DFT results

At the DFT (r2SCAN) level, InP (#216) (shear plane (111), shear direction [11-2], remaining stresses zero) shows a strain energy (at 21% shear strain) of 75.4 meV/atom, a strain energy (at 24.5% shear strain) of 98.3 meV/atom, a strain energy (at 28% shear strain) of 123.0 meV/atom, a strain energy (at 31.5% shear strain) of 149.1 meV/atom, a strain energy (at 35% shear strain) of 176.3 meV/atom and a strain energy (at 38.5% shear strain) of 203.8 meV/atom. At the DFT (r2SCAN) level, a Zn atom (bonded to 4 O; 3.25 Å from the defect) at an O vacancy (charge 0; the missing O was bonded to 1 In, 1 Ga and 1 Zn; nearest metals Ga at 1.5 Å, Zn at 1.7 Å, In at 2.3 Å, Zn at 3.0 Å and Zn at 3.2 Å) in low-density a-InGaZnO4 (ρ = 5.24 g/cm³) (remark: such values missed their lab check; a learned potential made the glass; the structure isn't a minimum in HSE06) shows a quadrupole coupling C_Q of ⁶⁷Zn of 20.7 MHz and a field-gradient asymmetry η of 0.42. At the DFT (r2SCAN) level, a Zn atom (with a share of the trapped electrons; neighbours O at 2.00, 2.00 and 2.02 Å; nearest metal In at 2.85 Å; 1.43 Å from the defect) at an O vacancy (charge 0; the missing O was bonded to 2 In, 1 Ga and 1 Zn; nearest metals Zn at 1.4 Å, In at 2.3 Å, In at 2.4 Å, Ga at 2.4 Å and Zn at 3.5 Å) in amorphous 2:1:1 indium-gallium-zinc oxide (remark: not checked against measurements; a learned potential made the glass; it may ionize in a larger cell; with the core hole its sign may differ) shows an initial-state Zn 1s binding-energy shift (relative to its element's mean in the defect-free film) of 0.86 eV and an initial-state Zn 1s binding-energy shift (relative to the same atom without the defect) of 1.14 eV. At the ωB97M-V//ωB97X-D3(BJ) level, the gas-phase dissociative electron attachment e⁻ + Te(NH2)(NEtMe) → Te(NH2) + NEtMe⁻ (remark: not checked against measurements) shows a thermochemical threshold energy at 0 K of 1.23 eV.